## gaseous Y(mmp)3, mmp: 1-methoxy-2-methyl-2-propoxo
PBE0-D3(BJ) results
shortest Y–O bond distance between the central atom and a ligand: 2.109 Å
longest Y-O bond length, centre to ligand: 2.506 Å
q_IAO of the central Y: 1.33 e
Bader charge of the central Y atom: 2.25 e

## gaseous Y(dmap)3, dmap: 1-dimethylamino-2-propoxo
PBE0-D3(BJ) results
shortest Y–O bond distance between the central atom and a ligand: 2.119 Å
longest Y-O bond length, centre to ligand: 2.143 Å
shortest Y–N bond distance between the central atom and a ligand: 2.513 Å
longest Y-N bond length, centre to ligand: 2.670 Å
q_IAO of the central Y: 1.29 e
Bader charge of the central Y atom: 2.21 e